DFT (r2SCAN) run on DyCuGe3 in Cmmm (remark: 4f levels left out) finished: computed Eg = 0.00 eV
G0W0 with spin-orbit coupling run on Tl4SnS3 in P2_1/c finished: computed Eg = 1.52 eV
DFT (r2SCAN) run on Hf2Fe3Co in R-3m finished: computed Eg = 0.00 eV
r2SCAN+rVV10 run on Ni3GaAs3 in P2_1/m finished: computed Eg = 0.00 eV
DFT (r2SCAN) run on BaCoN in Cmcm finished: computed Eg = 0.00 eV
DFT (r2SCAN) run on Co6Ir in I4/mmm finished: computed Eg = 0.00 eV
HSE06+D3 run on PdTe7O15 in P1 finished: computed Eg = 2.24 eV
hybrid DFT (HSE06) run on As2TeSeS in P2_1/c finished: computed Eg = 1.59 eV
HSE06+D3 run on Bi2ZnFeTe5 in P-3m1 finished: computed Eg = 0.87 eV
hybrid DFT (HSE06) run on Cu5Ti6Ta6O29(OH) in P1 finished: computed Eg = 2.48 eV
hybrid DFT (HSE06) run on Cs8MoAs14S4 in C2 finished: computed Eg = 0.66 eV
hybrid DFT (HSE06) run on AsTeCl in F-43m finished: computed Eg = 1.66 eV
an optimally tuned hybrid run on BeSiN2 in Pmc2_1 finished: computed Eg = 7.25 eV
r2SCAN+rVV10 run on SiB2CS2 in P3m1 finished: computed Eg = 1.64 eV
DFT (r2SCAN) run on CsPbBi in Pnma finished: computed Eg = 1.16 eV
DFT (r2SCAN) run on Mg3ZrO5 in Pc finished: computed Eg = 4.38 eV
DFT (r2SCAN) run on ScAl3O6 in Pna2_1 finished: computed Eg = 5.62 eV
hybrid DFT (HSE06) run on Ti2O3 in Im-3m finished: computed Eg = 0.00 eV [expt.: Ti2O3 (corundum): band gap 0.1 eV (approximate, low-temperature semiconducting phase)]
DFT (r2SCAN) run on CuAl3O5 in P-1 finished: computed Eg = 2.55 eV
hybrid DFT (HSE06) run on CaMnSiO5 in C2/c finished: computed Eg = 3.26 eV
hybrid DFT (HSE06) run on Ag2ZnIn in Cmcm finished: computed Eg = 0.00 eV
r2SCAN+rVV10 run on Nb3S4 in P6_3mc finished: computed Eg = 0.00 eV [expt.: Nb3S4 (P63/m): band gap 0 eV (a metal, no gap)]
GW (G0W0 from HSE06) run on HgZnF4 in Cmc2_1 finished: computed Eg = 5.56 eV
DFT (r2SCAN) run on Zn2InAsN4 in I-42m finished: computed Eg = 1.24 eV